Calculated properties

tetragonal barium indium niobate [P4/mmm], biaxial ε∥ = +2%, (001) plane by GGA-PBEsol → lattice constant a 4.204 angstrom, c-axis length 8.275 angstrom, mass density 6.568 g cm⁻³, average nearest-neighbour interatomic distance 2.193 angstrom, smallest first-neighbour distance of barium 2.845 angstrom, maximum first-shell bond length around barium 3.058 angstrom
rhombohedral Ge₃Si [R3m] by GGA-PBE → lattice constant a 4.021 angstrom, c-axis length 19.70 angstrom, mass density 4.443 g cm⁻³, average nearest-neighbour interatomic distance 2.446 angstrom